Calculations on orthorhombic Zn10Pd2Sc (Fmmm) with DFT-r2SCAN yield an electronic density of states at the Fermi level N(E_F) of 0.41 per eV per atom.

With DFT-r2SCAN, we obtain for orthorhombic Ga3Sr3Ge2 (Cmcm) an electronic density of states at the Fermi level N(E_F) of 0.32 per eV per atom.

With DFT-r2SCAN, we obtain for NbFe4Ga (F-43m) an electronic density of states at the Fermi level N(E_F) of 0.44 per eV per atom.

Calculations on monoclinic La6N5 (C2/m) with DFT-r2SCAN yield an electronic density of states at the Fermi level N(E_F) of 0.31 per eV per atom.

Calculations on orthorhombic ZnPd6Fe2 (Fmmm) with DFT-r2SCAN yield an electronic density of states at the Fermi level N(E_F) of 0.35 per eV per atom.

Calculations on Zr3TlS (Cmcm) with DFT-r2SCAN yield an electronic density of states at the Fermi level N(E_F) of 0.65 per eV per atom.

Calculations on Ca3Ni4Ga7 (C2/m) with DFT-r2SCAN yield an electronic density of states at the Fermi level N(E_F) of 0.43 per eV per atom.

Calculations on monoclinic PtIr3Zr4 (Pm) with DFT-r2SCAN yield an electronic density of states at the Fermi level N(E_F) of 0.74 per eV per atom.

Calculations on orthorhombic Co2La2Ca (Cmmm) with DFT-r2SCAN yield an electronic density of states at the Fermi level N(E_F) of 0.62 per eV per atom.

Calculations on tetragonal AlZnCa4 (P4/mmm) with DFT-r2SCAN yield an electronic density of states at the Fermi level N(E_F) of 0.75 per eV per atom.

With r2SCAN+rVV10, we obtain for orthorhombic GaY6Se4 (Cmcm) an electronic density of states at the Fermi level N(E_F) of 0.52 per eV per atom.

Calculations on tetragonal AuAg2Cu (I4/mmm) with DFT-r2SCAN yield an electronic density of states at the Fermi level N(E_F) of 0.27 per eV per atom.

With DFT-r2SCAN, we obtain for Sc4V2Zn3C3 (C2/c) an electronic density of states at the Fermi level N(E_F) of 0.48 per eV per atom.

Calculations on monoclinic ScMgCa2S4 (P2/m) with DFT-r2SCAN yield an electronic density of states at the Fermi level N(E_F) of 0.29 per eV per atom.

Calculations on Sc4CBiSb (Cmcm) with DFT-r2SCAN yield an electronic density of states at the Fermi level N(E_F) of 0.72 per eV per atom.

With DFT-r2SCAN, we obtain for Y8CN3S4 (R-3m) an electronic density of states at the Fermi level N(E_F) of 0.29 per eV per atom.

With DFT-r2SCAN, we obtain for rhombohedral HfAuN (R-3m) an electronic density of states at the Fermi level N(E_F) of 0.011 per eV per atom.

With DFT-r2SCAN, we obtain for Y6IrS5 (C2/m) an electronic density of states at the Fermi level N(E_F) of 0.60 per eV per atom.

Calculations on monoclinic Ga5Pt2Ti4 (P2/m) with DFT-r2SCAN yield an electronic density of states at the Fermi level N(E_F) of 0.33 per eV per atom.

With DFT-r2SCAN, we obtain for tetragonal CoScAs2 (P4/nmm) an electronic density of states at the Fermi level N(E_F) of 0.56 per eV per atom.

With r2SCAN+U, we obtain for MnIrAsO6 (P-31c) an electronic density of states at the Fermi level N(E_F) of 0.17 per eV per atom.

Calculations on GdCo12B6 (R-3m) with DFT-r2SCAN yield an electronic density of states at the Fermi level N(E_F) of 0.58 per eV per atom.

With DFT-r2SCAN, we obtain for Cu2MgAlSe4 (I-42m) an electronic density of states at the Fermi level N(E_F) of 0.66 per eV per atom.

Calculations on InTi4S8 (F-43m) with DFT-r2SCAN yield an electronic density of states at the Fermi level N(E_F) of 0.13 per eV per atom.